DFT results

compound; space group; case; theory; result
Zr2Pd2Ag; I4/mmm; -; r2SCAN; "crystallographic density D_x 9.03 g/cc; E_compound − E_competing phases 48 meV per atom; cohesive energy of the solid 4.99 eV/atom; total density of states (TDOS) at E_F 0.56 per eV per atom"
YMoB4; Pbam; -; r2SCAN+rVV10; "crystallographic density D_x 5.99 g/cc; E_compound − E_competing phases -42 meV per atom; cohesive energy of the solid 6.61 eV/atom"
Ta2PdSe6; C2/m; -; r2SCAN+rVV10; "crystallographic density D_x 7.79 g/cc; E_compound − E_competing phases -14 meV per atom; cohesive energy of the solid 4.93 eV/atom; total density of states (TDOS) at E_F 0.14 per eV per atom"
Dy2Fe14Al3; R-3m; -; r2SCAN; "crystallographic density D_x 7.37 g/cc; E_compound − E_competing phases 86 meV per atom; total density of states (TDOS) at E_F 0.85 per eV per atom"
Ho6FeBi2; P-62m; -; r2SCAN+rVV10; "crystallographic density D_x 9.99 g/cc; total density of states (TDOS) at E_F 0.69 per eV per atom"
Ag3Sb4Te8; P2/m; -; r2SCAN+rVV10; "crystallographic density D_x 6.41 g/cc; E_compound − E_competing phases 218 meV per atom; cohesive energy of the solid 2.61 eV/atom; total density of states (TDOS) at E_F 0.28 per eV per atom"
CaCo2As2; I4/mmm; -; r2SCAN+rVV10; "crystallographic density D_x 6.39 g/cc; E_compound − E_competing phases -1 meV per atom; cohesive energy of the solid 4.27 eV/atom; total density of states (TDOS) at E_F 0.44 per eV per atom"
CaGeSe2; P4/mmm; NSP calculation; r2SCAN+rVV10; "crystallographic density D_x 4.68 g/cc; cohesive energy of the solid 4.14 eV/atom"
Ho3Pd8Bi4; Fm-3m; -; r2SCAN; "crystallographic density D_x 11.94 g/cc; E_compound − E_competing phases 124 meV per atom; total density of states (TDOS) at E_F 0.56 per eV per atom"
Th2Zn17; R-3m; -; r2SCAN; "crystallographic density D_x 8.63 g/cc; E_compound − E_competing phases -21 meV per atom; cohesive energy of the solid 2.20 eV/atom; total density of states (TDOS) at E_F 0.21 per eV per atom"
CaPd2Ag; I4/mmm; -; r2SCAN; "crystallographic density D_x 8.36 g/cc; E_compound − E_competing phases 70 meV per atom; cohesive energy of the solid 3.76 eV/atom; total density of states (TDOS) at E_F 0.32 per eV per atom"
Y2Fe2Si2B; Cm; -; r2SCAN; "crystallographic density D_x 5.00 g/cc; cohesive energy of the solid 5.01 eV/atom; total density of states (TDOS) at E_F 0.469 per eV per atom"
BaSr3Sn4O12; Pm; -; r2SCAN; "crystallographic density D_x 6.57 g/cc; E_compound − E_competing phases 10 meV per atom; cohesive energy of the solid 5.19 eV/atom"
Ti3Cu4; I4/mmm; -; r2SCAN; "crystallographic density D_x 6.89 g/cc; E_compound − E_competing phases -3 meV per atom; cohesive energy of the solid 4.37 eV/atom; total density of states (TDOS) at E_F 0.35 per eV per atom"
Zr8C3N2; C2/m; -; r2SCAN; "crystallographic density D_x 6.47 g/cc; E_compound − E_competing phases 27 meV per atom; cohesive energy of the solid 7.14 eV/atom; total density of states (TDOS) at E_F 0.36 per eV per atom"
Hf2CP; P63/mmc; -; r2SCAN; "crystallographic density D_x 10.95 g/cc; E_compound − E_competing phases 25 meV per atom; cohesive energy of the solid 7.17 eV/atom; total density of states (TDOS) at E_F 0.37 per eV per atom"
Ge5Te6; R-3m; -; r2SCAN+D4; "crystallographic density D_x 6.17 g/cc; E_compound − E_competing phases 29 meV per atom; total density of states (TDOS) at E_F 0.53 per eV per atom"
Ag8Al7HfTe16; I-4; -; HSEsol; "crystallographic density D_x 5.63 g/cc; E_compound − E_competing phases 63 meV per atom"
CdAl4Sb4Te; R3m; -; r2SCAN; "crystallographic density D_x 4.55 g/cc; E_compound − E_competing phases 11 meV per atom; cohesive energy of the solid 3.11 eV/atom"
Mg3Se2S; P-3m1; -; r2SCAN; "crystallographic density D_x 3.73 g/cc; E_compound − E_competing phases 19 meV per atom; cohesive energy of the solid 3.71 eV/atom"
O1-nickel(IV) oxide; -; -; r2SCAN+U+rVV10; "crystallographic density D_x 5.21 g/cc; E_compound − E_competing phases 156 meV per atom"
Ti15VN8; Imm2; -; r2SCAN; "crystallographic density D_x 5.02 g/cc; E_compound − E_competing phases 15 meV per atom; cohesive energy of the solid 6.15 eV/atom; total density of states (TDOS) at E_F 0.45 per eV per atom"
KV3O8; P21/m; -; r2SCAN+rVV10; "crystallographic density D_x 3.46 g/cc; E_compound − E_competing phases -8 meV per atom; cohesive energy of the solid 5.77 eV/atom"
Th2C; R-3m; -; vdW-DF3-opt2; "crystallographic density D_x 10.97 g/cc; E_compound − E_competing phases 36 meV per atom; total density of states (TDOS) at E_F 1.21 per eV per atom"